{"compound": "CH3CH(CH3)NCHCH adsorbed on Ni/Si-terminated NiSi(010) (axes b < a < c)", "method": "rev-vdW-DF2", "adsorbate net charge from Bader charge analysis [e]": -1.30, "Δφ on adsorption at 1.16 nm² per adsorbate [eV]": -0.86, "wavenumber of the stiffest harmonic adsorbate mode [1/cm]": 3042}
{"compound": "iodine adatom on the Ru(0001) surface precovered with 1.3 ethylbenzene per nm²", "system": "1.59 nm² cell, PhEt: ethylbenzene", "method": "rev-vdW-DF2", "adsorbate net charge from Bader charge analysis [e]": -0.20, "adsorption-induced work function change [eV]": -0.09, "wavenumber of the stiffest harmonic adsorbate mode [1/cm]": 123}
{"compound": "Ni(CH₃N(CH₃)CH₂CHN(CH₃)CH₃) on the Al-terminated NiAl(100) surface", "method": "rev-vdW-DF2", "adsorbate net charge from Bader charge analysis [e]": -2.23, "Δφ on adsorption at 1.0 nm² per adsorbate [eV]": -1.42, "wavenumber of the stiffest harmonic adsorbate mode [1/cm]": 3039}
{"compound": "CH3NH adsorbed on Al/Cu-terminated η2-CuAl(001) (axes b < c < a)", "method": "rev-vdW-DF2", "adsorbate net charge from Bader charge analysis [e]": -0.86, "Δφ on adsorption at 1.23 nm² per adsorbate [eV]": -0.33, "wavenumber of the stiffest harmonic adsorbate mode [1/cm]": 3296}
{"compound": "SiH₄/PF₃-covered tetragonal MoSi₂(112) (Si-terminated, 4.0 PF₃/nm²)", "system": "1.24 nm² cell", "method": "rev-vdW-DF2", "remark": "the surface itself rearranges; the layer rearranges into a lower form than its reference; an adsorbed state may be short-lived; the layer has a lower arrangement that the search missed; the search may have missed a lower arrangement of the layer", "adsorbate net charge from Bader charge analysis [e]": 0.07, "adsorption-induced work function change [eV]": -0.35, "wavenumber of the stiffest harmonic adsorbate mode [1/cm]": 2211}
{"compound": "Ti(NMe2)4 adsorbed on bare rutile TiO2(110)", "system": "coverage 0.87 per nm², intact", "method": "r2SCAN+rVV10", "remark": "partly dissociated, with a bond stretched by over 18%; at best metastable, as a reacted form is lower in r2SCAN+rVV10", "Q_Bader(adsorbate), net [e]": 0.27, "VL shift upon adsorption [eV]": -1.09}
{"compound": "adsorbed HCO on Al-terminated Ni₂Al₃(101̄1)", "method": "rev-vdW-DF2", "adsorbate net charge from Bader charge analysis [e]": -2.36, "Δφ on adsorption at 1.21 nm² per adsorbate [eV]": 0.00, "wavenumber of the stiffest harmonic adsorbate mode [1/cm]": 2982}
{"compound": "EtSH adsorbed on GaN(0001), with three Cl for every four top Ga atoms", "system": "coverage 0.95 per nm², intact", "method": "r2SCAN+rVV10", "remark": "the slab has an unscreened polarization field", "Q_Bader(adsorbate), net [e]": 0.02, "VL shift upon adsorption [eV]": 0.03}
{"compound": "Mo((CH3)3CNH2)((CH3)3CN)(NH) adsorbed on Mo/N-terminated β-Mo2N(001)", "method": "rev-vdW-DF2", "adsorbate net charge from Bader charge analysis [e]": -0.66}
{"compound": "CH₃CH₂O/Ir(111) precovered with hfac at a density of 1.9 nm⁻²", "system": "1.61 nm² cell, hfac: hexafluoroacetylacetonate", "method": "rev-vdW-DF2", "adsorbate net charge from Bader charge analysis [e]": -0.27, "adsorption-induced work function change [eV]": -0.27, "wavenumber of the stiffest harmonic adsorbate mode [1/cm]": 3054}
{"compound": "COOH adsorbed on Al-terminated D023-ZrAl₃(110)", "method": "rev-vdW-DF2", "adsorbate net charge from Bader charge analysis [e]": -1.01, "Δφ on adsorption at 1.47 nm² per adsorbate [eV]": -0.29, "wavenumber of the stiffest harmonic adsorbate mode [1/cm]": 3475}
{"compound": "SiH2I adsorbed on Si-terminated PtSi(011) (axes b < a < c) precovered with 3.8 CH3 per nm²", "system": "1.58 nm² cell", "method": "rev-vdW-DF2", "adsorbate net charge from Bader charge analysis [e]": -0.09, "adsorption-induced work function change [eV]": 0.09, "wavenumber of the stiffest harmonic adsorbate mode [1/cm]": 2146}
{"compound": "H₂O₂ on CH₂CHCH₂-precovered Rh(111) (3.0 CH₂CHCH₂/nm²)", "system": "1.01 nm² cell", "method": "rev-vdW-DF2", "adsorbate net charge from Bader charge analysis [e]": -0.08, "adsorption-induced work function change [eV]": 0.27, "wavenumber of the stiffest harmonic adsorbate mode [1/cm]": 3342}
{"compound": "SiHI2 adsorbed on Co/Si-terminated CoSi(100) precovered with 1.9 (EtCp) per nm²", "system": "1.56 nm² cell", "method": "rev-vdW-DF2", "adsorbate net charge from Bader charge analysis [e]": -0.22, "adsorption-induced work function change [eV]": 0.45, "wavenumber of the stiffest harmonic adsorbate mode [1/cm]": 2064}
{"compound": "CH₂NCH adsorbed on Si-terminated IrSi(011) (axes b < a < c) precovered with 7.6 Si per nm²", "system": "1.57 nm² cell", "method": "rev-vdW-DF2", "adsorbate net charge from Bader charge analysis [e]": -1.45, "adsorption-induced work function change [eV]": -0.49, "wavenumber of the stiffest harmonic adsorbate mode [1/cm]": 3129}
{"compound": "N₂ on PF₃-precovered Mo(110) (3.6 PF₃/nm²)", "system": "1.12 nm² cell", "method": "rev-vdW-DF2", "adsorbate net charge from Bader charge analysis [e]": -1.37, "adsorption-induced work function change [eV]": 0.23, "wavenumber of the stiffest harmonic adsorbate mode [1/cm]": 1111}
{"compound": "SiH3SiH2 adsorbed on Ru/Si-terminated CsCl-type RuSi(110) precovered with 12.3 F per nm²", "system": "0.97 nm² cell", "method": "rev-vdW-DF2", "remark": "the surface itself rearranges; the layer rearranges into a lower form than its reference; a pose with a barely broken bond is lower; an adsorbate has partly split; an adsorbed state may be short-lived; the layer has a lower arrangement that the search missed; may include a further rebuilding of the surface", "adsorbate net charge from Bader charge analysis [e]": 0.72, "adsorption-induced work function change [eV]": -0.63, "wavenumber of the stiffest harmonic adsorbate mode [1/cm]": 2217}
{"compound": "SiH3SiH2 adsorbed on Si-terminated NiSi2(111) precovered with 15.6 Si per nm²", "system": "1.15 nm² cell", "method": "rev-vdW-DF2", "remark": "the surface itself rearranges; the layer rearranges into a lower form than its reference", "adsorbate net charge from Bader charge analysis [e]": 0.11, "adsorption-induced work function change [eV]": -0.40, "wavenumber of the stiffest harmonic adsorbate mode [1/cm]": 2156}
{"compound": "cyclo[CCCHCHCHCH] adsorbed on Si/Ti-terminated C54-TiSi₂(131) (axes a < b < c)", "method": "rev-vdW-DF2", "adsorbate net charge from Bader charge analysis [e]": -1.82, "Δφ on adsorption at 1.11 nm² per adsorbate [eV]": -0.25, "wavenumber of the stiffest harmonic adsorbate mode [1/cm]": 3098}
{"compound": "RhCl₃ on MnP-type RhSi(011) (axes b < a < c), Si termination, precovered with 7.6 Cl per nm²", "system": "1.58 nm² cell", "method": "rev-vdW-DF2", "remark": "the layer rearranges into a higher form than its reference, and a lower one may exist; an adsorbed state may be short-lived", "adsorbate net charge from Bader charge analysis [e]": -1.43, "adsorption-induced work function change [eV]": -0.04, "wavenumber of the stiffest harmonic adsorbate mode [1/cm]": 314}
{"compound": "octafluorocyclobutane adsorbed on α-cristobalite SiO2(101) with 4.9 F per nm²", "system": "coverage 0.61 per nm², intact", "method": "r2SCAN+rVV10", "Q_Bader(adsorbate), net [e]": -0.01, "VL shift upon adsorption [eV]": -0.08}
{"compound": "SiClF₃ on Si-terminated tetragonal WSi₂(112) in the presence of preadsorbed fluorine (9.6 × 10¹⁴ atoms/cm²)", "system": "1.24 nm² cell", "method": "rev-vdW-DF2", "remark": "the surface itself rearranges; may include a further rebuilding of the surface", "adsorbate net charge from Bader charge analysis [e]": 0.00, "adsorption-induced work function change [eV]": -0.13, "wavenumber of the stiffest harmonic adsorbate mode [1/cm]": 971}
{"compound": "AlMe2(OiPr) adsorbed on hydroxylated β-Ga2O3(010), with 5.8 terminal OH and 5.8 bridging OH per nm²", "system": "coverage 0.73 per nm², intact", "method": "r2SCAN+rVV10", "remark": "a bond of the surface opens", "Q_Bader(adsorbate), net [e]": 0.14, "VL shift upon adsorption [eV]": 0.13}
{"compound": "atomic Br on bare m-HfO₂ (1̄11)", "system": "coverage 0.76 per nm²", "method": "r2SCAN+rVV10", "Q_Bader(adsorbate), net [e]": -0.33, "VL shift upon adsorption [eV]": 0.06, "modulus of the adsorbate's Hirshfeld-projected spin magnetic moment [μ_B]": 0.47}